Simulation summary

Within r²SCAN+rVV10, the reaction Ru(EtCp)2 → C14H17Ru* + H* (by C-H scission; Ru(EtCp)2 = bis(ethylcyclopentadienyl)ruthenium) at a full inhibitor layer of 2,2,6,6-tetramethyl-3,5-heptanedione (enol) (bound by Hthd → C11H19O2* + ½ H2; 1.9 per nm²) on bare Ru(0001) (1.57 nm² cell) (remark: an unconfirmed saddle) is found to have a reacting C-H distance at the transition state of 1.73 Å, a reacting H-Ru distance at the transition state of 2.04 Å and a reacting C-Ru distance at the transition state of 2.34 Å.